Calculated properties

Al1 Bi1 Cd1 Te1 [R3m] / r²SCAN+rVV10 / calculated energy gap 0.0 eV
Li2 Se3 Sn1 [Cc] / DD-RSH-CAM with spin-orbit coupling / calculated energy gap 3.0 eV
orthorhombic calcium metatantalate / DD-r²SCANH with spin-orbit coupling / calculated energy gap 6.0 eV [experiment: CaTa2O6 (phase not stated): band gap 4.0 eV]
Rb3ScNb2O8 [P-3m1] / HSE06 / calculated energy gap 5.6 eV
Ag1 Ga1 Te3 Zn1 [C222_1] / HSE06 with spin-orbit coupling / calculated energy gap 1.2 eV
Ho1 O6 Sb1 Sr2 [P2_1/c] / HSE06 (remark: 4f levels left out) / calculated energy gap 5.7 eV
Fe3 Zr1 [P6_3/mmc] / r²SCAN / calculated energy gap 0.0 eV
LiScTeSe [P3m1] / DD-r²SCANH with spin-orbit coupling / calculated energy gap 1.9 eV
Ca2GeO4 (calcium orthogermanate) [P-3m1] / HSE06 / calculated energy gap 4.9 eV
O16 Sr2 Zr7 [R-3] / HSE06 / calculated energy gap 5.7 eV
Sm3Ga2Sn3 [Cmcm] / r²SCAN (remark: 4f levels left out) / calculated energy gap 0.0 eV
Ca7 Ge3 N2 [C2/m] / r²SCAN / calculated energy gap 0.0 eV
C1 Ga1 Sc2 [P6_3/mmc] / r²SCAN / calculated energy gap 0.0 eV
BaPdS2 [Cmcm] / HSE06+D3 / calculated energy gap 1.1 eV
antiperovskite Ca3BiN [Pm-3m] / HSE06 / calculated energy gap 1.1 eV
orthorhombic Cu8GeS6 / HSEsol / calculated energy gap 1.8 eV